First-principles data

Crystal; Symmetry; Functional; Result; experiment
CsSiON; Pca21; r2SCAN meta-GGA; "density 4.52 g cm⁻³; formation energy ΔE_cp relative to the most competing phases -7 meV atom⁻¹; cohesive energy 5.02 eV/atom"; -
orthorhombic WRePt2; Cmcm; r2SCAN meta-GGA; "density 21.03 g cm⁻³; formation energy ΔE_cp relative to the most competing phases 101 meV atom⁻¹; cohesive energy 6.92 eV/atom; DOS at E_F 0.59 per eV per atom"; -
triclinic Rb3NiO2(O2)2; P-1; r2SCAN+U; "density 3.45 g cm⁻³; formation energy ΔE_cp relative to the most competing phases 30 meV atom⁻¹"; -
cubic CuHS; P2_13; r2SCAN meta-GGA; "density 3.40 g cm⁻³; formation energy ΔE_cp relative to the most competing phases 3 meV atom⁻¹; cohesive energy 3.26 eV/atom"; -
monoclinic BaLaBr5; P2_1/m; r2SCAN+rVV10; "density 4.49 g cm⁻³; formation energy ΔE_cp relative to the most competing phases 95 meV atom⁻¹; cohesive energy 4.30 eV/atom"; -
Tl2PbSnS4; I-42m; r2SCAN+rVV10; "density 6.73 g cm⁻³; formation energy ΔE_cp relative to the most competing phases 42 meV atom⁻¹; cohesive energy 3.46 eV/atom"; -
rhombohedral UO; R-3m; r2SCAN meta-GGA; "density 14.56 g cm⁻³; cohesive energy 6.72 eV/atom; DOS at E_F 0.64 per eV per atom"; UO (NaCl type, Fm-3m): density = 14.1 g/cm³ (X-ray)
Si2BrF7; P1; rev-vdW-DF2; "density 2.37 g cm⁻³; formation energy ΔE_cp relative to the most competing phases 14 meV atom⁻¹"; -
monoclinic PbI2; C2; DFT (PBE); "density 5.21 g cm⁻³; formation energy ΔE_cp relative to the most competing phases 81 meV atom⁻¹; cohesive energy 2.45 eV/atom"; "PbI2 (P-3m1): cohesive energy = 2.02 eV per atom (heats of formation); PbI2 (hexagonal, P-3m1): density = 6.18 g/cm³"
orthorhombic TlTiWO5F; Ima2; r2SCAN meta-GGA; "density 6.42 g cm⁻³; cohesive energy 5.72 eV/atom"; -
hexagonal Y5Bi3F; P6_3/mcm; r2SCAN meta-GGA; "density 7.89 g cm⁻³; cohesive energy 4.45 eV/atom; DOS at E_F 0.476 per eV per atom"; -
IrTeBr; Pmmn; optB86b-vdW; "density 8.62 g cm⁻³; formation energy ΔE_cp relative to the most competing phases 46 meV atom⁻¹"; -
rhombohedral PbF3; R-3; r2SCAN meta-GGA; "density 7.92 g cm⁻³; cohesive energy 3.65 eV/atom"; -
hexagonal BaHgO2; P6_3/mmc; r2SCAN meta-GGA; "density 6.65 g cm⁻³; cohesive energy 3.79 eV/atom"; -
monoclinic Ba2TiO4; C2/m; r2SCAN meta-GGA; "density 5.18 g cm⁻³; formation energy ΔE_cp relative to the most competing phases 11 meV atom⁻¹; cohesive energy 6.15 eV/atom"; Ba2TiO4 (P21/c): density = 5.3 g/cm³ (pycnometric)
hexagonal Au2Ga2Bi; P6_3/mmc; r2SCAN meta-GGA; "density 11.26 g cm⁻³; formation energy ΔE_cp relative to the most competing phases 46 meV atom⁻¹; cohesive energy 3.09 eV/atom; DOS at E_F 0.35 per eV per atom"; -